Computed values

DFT-r2SCAN predicts that BaCaH₆Li₂ (Fm3̄m, no. 225) (remark: doubtful: the cell and its end members may not have kept one structure) has a LiBaH₃–LiCaH₃ mixing energy (Pm3̄m endmembers as reference) of 27.69 meV per atom.